Computed values

Formula, Symmetry, System, Theory, Remark, Result
ZnHgSeTe, Pmm2, (100) in-plane biaxial strain of +0.5%, SevenNet-0 (machine-learned potential), without LO-TO splitting, maximum zone-center phonon frequency (no LO-TO splitting) 157 cm-1
SiGe, Pmma, -, PBEsol, -, polycrystalline shear modulus in the Voigt-Reuss-Hill approximation 55.48 GPa; E_Hill 135.8 GPa; Voigt-Reuss-Hill Poisson ratio ν_VRH 0.223; Vickers hardness HV from an empirical formula 8.378 GPa; aggregate compressional wave velocity VP 6.320 km s⁻¹
InY2AlN4, P3m1, (0001) in-plane biaxial strain of -0.5%, LDA, -, electron effective mass m* 0.18 m_0
Na3CuO3, P42/mnm, +1.5% biaxial strain in the (110) plane, PBEsol, doubtful, hole conductivity effective mass (directional harmonic mean) 7.369 m_0